Computed values

| crystal | space group | system | method | result | experimental value |
|---|---|---|---|---|---|
| CuN₂O₆ | No. 88 | - | r2SCAN+U | density ρ 2.04 g/cm³; ΔE vs. competing phases 30 meV atom⁻¹ | - |
| O₆Ru₂Ti | No. 65 | - | r2SCAN | density ρ 6.07 g/cm³; cohesive energy 5.69 eV per atom; electronic DOS g(EF) 0.305 per eV per atom | - |
| CaIr₂Sn | No. 63 | - | r2SCAN | density ρ 11.39 g/cm³; cohesive energy 5.23 eV per atom; electronic DOS g(EF) 0.567 per eV per atom | - |
| Ag₂MgSe₄Sn | No. 121 | - | r2SCAN+rVV10 | density ρ 5.19 g/cm³; ΔE vs. competing phases 32 meV atom⁻¹; cohesive energy 3.35 eV per atom | - |
| C₄Sn₃Ta₂Ti₄ | No. 187 | - | r2SCAN | density ρ 8.46 g/cm³; ΔE vs. competing phases 7 meV atom⁻¹; cohesive energy 6.49 eV per atom; electronic DOS g(EF) 0.38 per eV per atom | - |
| N₄TaZr₃ | No. 166 | - | r2SCAN | density ρ 9.10 g/cm³; ΔE vs. competing phases 98 meV atom⁻¹; cohesive energy 7.23 eV per atom; electronic DOS g(EF) 0.34 per eV per atom | - |
| CsHf3Ta2B12 | Pbcm | - | r2SCAN | density ρ 8.22 g/cm³; ΔE vs. competing phases 35 meV atom⁻¹; cohesive energy 6.88 eV per atom; electronic DOS g(EF) 0.15 per eV per atom | - |
| Co9Se6S2 | Fm-3m | - | r2SCAN | density ρ 6.67 g/cm³; ΔE vs. competing phases 80 meV atom⁻¹; cohesive energy 4.00 eV per atom; electronic DOS g(EF) 0.39 per eV per atom | - |
| Gd12Ga4O23 | Pm | - | r2SCAN | density ρ 7.58 g/cm³; ΔE vs. competing phases 33 meV atom⁻¹; cohesive energy 6.51 eV per atom | - |
| BPtZr | No. 164 | non-spin-polarized | r2SCAN | density ρ 11.70 g/cm³; cohesive energy 6.64 eV per atom; electronic DOS g(EF) 0.315 per eV per atom | - |
| CoSi₅Tc₇W₃ | No. 160 | - | r2SCAN | density ρ 11.06 g/cm³; ΔE vs. competing phases 73 meV atom⁻¹; cohesive energy 6.29 eV per atom; electronic DOS g(EF) 0.35 per eV per atom | - |
| Hf2N2Po | C2/c | - | r2SCAN | density ρ 10.29 g/cm³; ΔE vs. competing phases 9 meV atom⁻¹; cohesive energy 6.43 eV per atom | - |
| Os₄Ti₅ | No. 164 | - | r2SCAN | density ρ 12.44 g/cm³; ΔE vs. competing phases 16 meV atom⁻¹; cohesive energy 6.92 eV per atom; electronic DOS g(EF) 0.35 per eV per atom | - |
| Ca3MgHfSi3O12 | Ia-3 | - | r2SCAN | density ρ 4.37 g/cm³; ΔE vs. competing phases -6 meV atom⁻¹; cohesive energy 6.46 eV per atom | - |
| N₆Re₃Sc | No. 193 | - | r2SCAN | density ρ 10.11 g/cm³; ΔE vs. competing phases -156 meV atom⁻¹; cohesive energy 6.18 eV per atom | - |
| Ge₂SmY | No. 31 | - | r2SCAN | density ρ 6.83 g/cm³; ΔE vs. competing phases 3 meV atom⁻¹; electronic DOS g(EF) 0.44 per eV per atom | - |
| B₄LaW | No. 55 | - | r2SCAN | density ρ 8.74 g/cm³; cohesive energy 6.60 eV per atom | - |
| Ti4Pt2B9 | P3m1 | - | r2SCAN | density ρ 7.95 g/cm³; ΔE vs. competing phases 74 meV atom⁻¹; cohesive energy 6.60 eV per atom; electronic DOS g(EF) 0.10 per eV per atom | - |
| CoO₂ | No. 227 | - | r2SCAN | density ρ 4.98 g/cm³; ΔE vs. competing phases 151 meV atom⁻¹; cohesive energy 4.44 eV per atom; electronic DOS g(EF) 0.66 per eV per atom | - |
| Cu₂O₁₁Ti₅ | No. 2 | non-spin-polarized | r2SCAN+U | density ρ 3.84 g/cm³ | - |
| Ba2ZrSe2S2 | I4/mmm | - | r2SCAN | density ρ 4.58 g/cm³; cohesive energy 5.02 eV per atom | - |
| Cu₃KO₄ | No. 65 | - | r2SCAN+U+rVV10 | density ρ 4.38 g/cm³ | - |
| MgO₄S | No. 63 | - | r2SCAN | density ρ 3.02 g/cm³; ΔE vs. competing phases -79 meV atom⁻¹; cohesive energy 4.79 eV per atom | density = 2.96 g/cm³ (orthorhombic); MgO4S (phase not stated): cohesive energy = 2708.1 kJ/mol (298.15 K, atomisation enthalpy at 298 K) |
| BeZnSi2As4 | Pc | - | r2SCAN | density ρ 4.43 g/cm³; ΔE vs. competing phases 17 meV atom⁻¹; cohesive energy 3.53 eV per atom | - |